First-principles data

| crystal | space group | system | theory | substitution energy [eV] |
|---|---|---|---|---|
| Pd6PtCr | P4/mmm | Ga substituting for Pt (Ga_{Pt}), 1 in 4 | DFT-r2SCAN | -1.7 |